{"formula": "BaPb₂As₂", "sg": "R-3m, #166", "xc": "r2SCAN+rVV10", "volume-normalised absorption cross-section of a small spherical particle in water over 400–700 nm [μm²/μm³]": 5.8, "volume-normalised absorption cross-section of a small spherical particle in water over 700–1350 nm [μm²/μm³]": 1.4}